WMoO6 in Pmn2_1, no. 31 was studied in HSE06@PBE, where its calculated smallest direct gap equals 3.900 eV.